Calculated properties

## a-InGaZnO₄ (low density, 4.75 g/cc), Ga atom (bonded to 4 O; 3.76 Å from the defect) at interstitial H (charge +1; as a hydroxyl; nearest metals Zn at 2.4 Å, Zn at 2.4 Å, Ga at 2.7 Å, In at 2.9 Å and Zn at 3.4 Å)
DFT (r2SCAN) results
remark: not checked against measurements; a learned potential made the glass; without the cell's charged background, about 0.2 eV higher per unit of positive charge; with the core hole its sign may differ
initial-state Ga 1s binding-energy shift (relative to its element's mean in the defect-free film): 0.11 eV
initial-state Ga 1s binding-energy shift (relative to the same atom without the defect): 0.07 eV